r²SCAN+rVV10 gives the reaction O-H* + Co(acac)2 → O-Co(acac)* + Hacac (first ligand exchange) on α-cristobalite SiO2(101) with 4.9 single silanols per nm² (1.63 nm² cell) (remark: this method missed its lab check on barriers; a structure isn't fully relaxed) a transition-state energy relative to the separated reactants of -0.92 eV.